Simulation summary

SrVI4 (space group P2/m) by r²SCAN+rVV10 → maximum spin magnetic moment on a single atom 2.667 μB
Co4Pd3Ni3 (space group P3m1) by DFT (r2SCAN) → total magnetic moment per atom 1.09 μB/atom
AuGaOS (space group P21/c) by DFT (PBEsol) → energy at which optical absorption first reaches 10 per micrometre 2.758 eV, R(589 nm) 24.28 %, refractive index at a wavelength of 589 nm 2.942, optical extinction coefficient at a wavelength of 589 nm 0.046, refractive index at a wavelength of 193 nm 1.692, optical extinction coefficient at a wavelength of 193 nm 1.727
ordered Hf0.25Zr0.75Co (space group Pmmm) by MACE-MPA-0 (machine-learned potential) → minimum optical phonon frequency ω_min at the Γ point (imaginary modes negative) 53.42 cm-1